First-principles data

Ni2Al3 in P-3m1, Ar trapped at a vacancy of Ni; r2SCAN+rVV10 on rescaled r2SCAN geometries (remark: not checked against measurements); log10 of the vacancies per host atom needed to trap half of the Ar (100 °C): -20.5; log10 of the vacancies per host atom needed to trap half of the Ar (400 °C): -11.8; log10 of the vacancies per host atom needed to trap half of the Ar (800 °C): -7.7
cubic Mo₃Al in Pm3̄n, V_Al–Ar complex; RPBE on rescaled r2SCAN geometries (remark: not checked against measurements); log10 of the vacancies per host atom needed to trap half of the Ar (100 °C): -81.1; log10 of the vacancies per host atom needed to trap half of the Ar (400 °C): -45.6; log10 of the vacancies per host atom needed to trap half of the Ar (800 °C): -29.2
WC in P-6m2, Ar trapped at a vacancy of W; PBEsol on rescaled r2SCAN geometries (remark: not checked against measurements; the small cell strains the interstitial, raising its energy); log10 of the vacancies per host atom needed to trap half of the Ar (100 °C): -119.1; log10 of the vacancies per host atom needed to trap half of the Ar (400 °C): -66.3; log10 of the vacancies per host atom needed to trap half of the Ar (800 °C): -41.8
cubic CoSi₂ in Fm3̄m, V_Co–Ar complex; r2SCAN+rVV10 on rescaled r2SCAN geometries (remark: not checked against measurements); log10 of the vacancies per host atom needed to trap half of the Ar (100 °C): -21.5; log10 of the vacancies per host atom needed to trap half of the Ar (400 °C): -11.8; log10 of the vacancies per host atom needed to trap half of the Ar (800 °C): -7.2